crystal	symmetry	functional	average vacancy-set energy [eV]
Ti2TaMo2Ru2	Pnma	r2SCAN	2.92
platinum gold antimonide Pt7AuSb16	P-1	r2SCAN+rVV10	1.72
ordered ZrFeGe0.5Si0.5	P-6	r2SCAN	2.16
intermetallic Mn5FeCo6	Cmmm	r2SCAN	2.28
W2ReRh3	Pmma	r2SCAN	3.08
intermetallic ScHf3Ni12	Im-3m	r2SCAN	1.97
intermetallic Zr5Sn3	P63/mcm	r2SCAN	2.28
zirconium aluminum silicide Zr3Al2Si	Cmcm	r2SCAN	2.70
GaGe2Bi	I-42d	r2SCAN+rVV10	1.06
intermetallic Nd2CuGa3	P6/mmm	r2SCAN	1.64
NaSrAg	Cmcm	r2SCAN	0.84
Hf6W3Mo2Re6Zn	C2	r2SCAN	3.21
MgRuSi	Pnma	r2SCAN	2.12
calcium nickel silicide Ca2NiSi3	P6/mmm	r2SCAN	2.06
strontium copper silicide SrCu2Si	P63/mmc	r2SCAN	0.98
lanthanum thorium germanide La2Th3Ge5	R-3m	r2SCAN	1.53
zirconium niobium silicide Zr4NbSi4	Pnma	r2SCAN	2.24
Ta3Mo2Ni4	I4/mmm	r2SCAN	2.63
barium niobium silicide Ba2NbSi2	Ibam	r2SCAN+rVV10	2.32
intermetallic VMnCo2	Fm-3m	r2SCAN	2.28
intermetallic LaNi2Zn5	Immm	r2SCAN	1.19
intermetallic Ta2Co3Ga	P63/mmc	r2SCAN	2.25
intermetallic ScHfFe4	P63mc	r2SCAN	2.99
intermetallic Sr3Pt2	R-3	r2SCAN+rVV10	0.85